DFT results

Task: estimate the HSE06 result for CaZnO2 [R-3m].
Answer: net magnetization 0.00 μ_B/atom

Q: What does r²SCAN+rVV10 give for HfSnSe3 [Pnma]?
A: The net magnetization is 0.00 μ_B/atom.

Q: What does r²SCAN give for Heusler Co2FeIn [Fm-3m]?
A: The net magnetization is 1.38 μ_B/atom.

Q: What does r²SCAN+rVV10 give for KSrNb2O6 [P4/mmm]?
A: The net magnetization is 0.00 μ_B/atom.

Task: estimate the r²SCAN result for Zn2SiTe4 [I-42m].
Answer: net magnetization 0.00 μ_B/atom

Task: estimate the vdW-DF3-opt2 result for Pb3CdSe4 [R-3m].
Answer: net magnetization 0.00 μ_B/atom

Task: estimate the HSEsol result for 2H-GaSb.
Answer: net magnetization 0.00 μ_B/atom

Task: estimate the r²SCAN result for FeIr2 [Immm].
Answer: net magnetization 0.87 μ_B/atom

Task: estimate the r²SCAN result for Tl2In [Cmmm].
Answer: net magnetization 0.00 μ_B/atom

Q: What does HSE06+D3 give for NaOCN [R3m]?
A: The net magnetization is 0.00 μ_B/atom.

Task: estimate the r²SCAN result for PrZrIr [Pnma] (remark: 4f moments left out).
Answer: net magnetization 0.00 μ_B/atom

Q: What does r²SCAN+U give for NaFeSnO4 [P21/c]?
A: The net magnetization is 0.00 μ_B/atom.